Computed values

| Crystal | Space group | Case | Method | Result |
|---|---|---|---|---|
| HfSeTaTe3 | Pm | +1% biaxial strain in the (001) plane | HISS | electronic density of states near the Fermi level (within about 0.2 eV) 0.335 states/eV per atom |
| Hf4MoPb2W | P4/mmm | +2% biaxial strain in the (100) plane | rMS-RPBEl | electronic density of states near the Fermi level (within about 0.2 eV) 0.500 states/eV per atom |
| NiTa2 | I4/mmm | - | MS0 | electronic density of states near the Fermi level (within about 0.2 eV) 0.896 states/eV per atom; average Fermi velocity 4.025 10⁵ m/s |
| AgCo4 | I4/m | - | r2SCAN | electronic density of states near the Fermi level (within about 0.2 eV) 0.784 states/eV per atom; spin polarization near the Fermi level -68.74 %; maximum local spin moment 1.888 μB |